Computed values

HF in the presence of trifluoroacetic acid (TFA) at 160 °C and 10000 Pa
functional: PBE-D3
remark: the pressure is the additive's, beside 1,000 Pa of HF
helper-assisted transition-state energy on nitride: -0.64 eV
additive's share of the nitride etching rate: 0.99
transition state energy on oxide with the additive: 0.03 eV
log₁₀[ER_nitride/(nm/min)]: 1.89
log₁₀ of the selectivity S for nitride: 7.00